DFT results

According to HSE06 hybrid DFT, In on S's site in In2S3 [I41/amd] (site 16h at 0 0.01 0.08) (remark: further charges may be stable) has a (3+/2+) level relative to the valence band maximum of 1.72 eV, a (3+/2+) level's depth below the conduction band minimum of 0.15 eV, a (2+/+) level relative to the valence band maximum of 1.80 eV, a (2+/+) level's depth below the conduction band minimum of 0.07 eV, a (+/0) level relative to the valence band maximum of 1.85 eV and a (+/0) level's depth below the conduction band minimum of 0.02 eV.